DFT results

## monoclinic AgAu2Ca3Pt3Sr3 (space group C2)
AM05 results
volume: 25.3 Å³ per atom

## monoclinic Mg5Se6Zn (space group Cm)
HSE results
electron effective mass: 0.20 electron masses

## hexagonal Ag2Hf (space group P6/mmm)
rSCAN results
formation energy: 0.01 eV per atom

## MgPbP2 (space group I-42d)
LDA results
remark: without LO-TO splitting
highest zone-center phonon: 364 cm⁻¹

## ScInAl2N4 (space group R-3m)
LDA results
formation energy: -1.30 eV per atom

## cubic Mg3NiO4 (space group Pm-3m), [110] axis strained uniaxially by +3%
r2SCAN+rVV10 results
volume: 9.3 Å³ per atom

## Ti3Pt (space group Pm-3n)
GGA-PBEsol results
lowest optical phonon at the zone centre (negative if imaginary): 117.7 cm⁻¹

## RbKNaTiOF5 (space group Imm2)
AM05 results
calculated band gap: 4.09 eV

## orthorhombic TaZnZr (space group Cmme)
PET-OMAD-S (machine-learned potential) results
bulk modulus: 113 GPa

## rhombohedral GaRuSr2 (space group R3m), (0001) in-plane biaxial strain of +1.5%
rev-vdW-DF2 results
remark: without LO-TO splitting
highest zone-center phonon: 213 cm⁻¹

## rhombohedral AgBr6LiPb2 (space group R3)
SCAN results
remark: doubtful: it includes the strain energy of another functional's geometry
formation energy: -1.13 eV per atom

## rhombohedral Mo4Pt (space group R-3m)
r²SCAN results
density: 12.31 g/cm³
mean distance to the nearest neighbour: 2.598 Å
lattice constant a: 4.470 Å
lattice constant c: 13.54 Å
mean distance from the Mo site to its 14 nearest neighbours: 2.912 Å

## MgCdO2 (space group R3m)
r²SCAN results
formation energy: -1.99 eV per atom

## Pd7PtB4 (space group Cm)
GGA-PBEsol results
volume: 12.5 Å³ per atom

## tetragonal AgCl4Cs5 (space group I4/mmm)
PET-MAD-S 1.6 (machine-learned potential) results
elastic constant C44: 3.64 GPa
Poisson's ratio (Hill average): 0.291
longitudinal speed of sound in a polycrystal: 2.489 km/s
transverse speed of sound in a polycrystal: 1.352 km/s
elastic Debye temperature: 127.0 K

## monoclinic NOP (space group Cc), (001) in-plane biaxial strain of +2%
LDA results
energy relative to the unstrained cell: 1.999 meV/atom
mean in-plane stress, positive in tension: 1.349 GPa

## TiMo7 (space group Cmmm)
HSE results
formation energy: -0.08 eV per atom

## tetragonal S2Si (space group P42/nmc), lattice parameters set to GeS2 values
rev-vdW-DF2 results
calculated smallest direct gap: 1.769 eV

## monoclinic PoSe8Te3 (space group C2)
PET-MAD-S 1.6+D3(BJ) (machine-learned potential) results
formation energy: -0.01 eV per atom

## Y4AsBiSb2 (space group Cmmm), -1.2% biaxial strain in the (001) plane
MACE-MPA-0 (machine-learned potential) results
energy relative to the unstrained cell: 3.044 meV/atom
mean in-plane stress, positive in tension: -1.422 GPa

## monoclinic BCs3OS2 (space group Pm)
GGA-PBEsol results
volume: 44.7 Å³ per atom

## cubic Al4NbZr (space group F-43m), (001) in-plane biaxial strain of +1%
GGA-PBEsol results
volume: 16.7 Å³ per atom

## monoclinic SSe3Te2Y4 (space group C2)
GGA-PBEsol results
formation energy: -1.77 eV per atom

## orthorhombic GeHfMo (space group Pnma), (010) in-plane biaxial strain of -1%
r²SCAN results
density of states within about 0.4 eV of the Fermi level: 0.405 states/eV per atom
energy relative to the unstrained cell: 2.712 meV/atom
mean in-plane stress, positive in tension: -2.637 GPa